Crystal & System & Method & Remark & Shift of the vacuum level from the unmodified surface, relative to the potential deep in the slab [eV] \\
\hline
HF-modified GaN(0001) (3.8 HF adsorbed per nm², top Ga initially 75% NH$_{2}$-capped and 25% NH$_{3}$-capped) & surface unit cell of 1.05 nm² & RPBE//r2SCAN+rVV10 & the polar slab has an unscreened field & 0.24 \\
rearranged bare (0001)-oriented beta-Si$_{3}$N$_{4}$ surface that has adsorbed 6.0 × 10¹⁴ HF molecules/cm² & surface unit cell of 1.50 nm² & r2SCAN+rVV10 & a rebuilt layer, which a real surface needn't reach & -0.32 \\
hydroxylated monoclinic ZrO2(001), with 7.5 bridging OH per nm², after replacing 0.9 OH per nm² by Cl & 1.07 nm² cell & rev-vdW-DF2//r2SCAN+rVV10 & - & 0.32 \\
bare SrO-terminated tetragonal SrTiO$_{3}$(001) after adsorption of 5.0 HF per nm² & surface unit cell of 1.21 nm² & HSE06//r2SCAN+rVV10 & a rebuilt layer, which a real surface needn't reach & 2.66 \\
initially bare WO$_{3}$(001) (monoclinic phase), 3.7 O/nm² exchanged, 2 F in for every O out & surface unit cell of 1.08 nm² & r2SCAN+rVV10 & a rebuilt layer, which a real surface needn't reach & 1.12 \\
4H-SiC(000$\bar{1}$) terminated by one H per top-layer C atom, after adsorption of 1.0 HF nm⁻² & surface unit cell of 0.98 nm² & RPBE//r2SCAN+rVV10 & a rebuilt layer, which a real surface needn't reach; on the hexagonally stacked one of this polytype's two terraces; r2SCAN+rVV10 missed its lab check on level shifts & 0.51 \\
rearranged F-containing amorphous Al$_{2}$O$_{3}$ after replacement of 5.4 O/nm² with 2 F each & surface unit cell of 1.11 nm² & r2SCAN+rVV10 & a rebuilt layer, which a real surface needn't reach; one patch of a glass that a learned potential made & -0.62 \\
Si(111), with one F on each top Si atom, after adsorbing 1.7 F per nm² & 1.15 nm² cell & RPBE//r2SCAN+rVV10 & a rebuilt layer, which a real surface needn't reach; r2SCAN+rVV10 missed its lab check on level shifts & -0.02 \\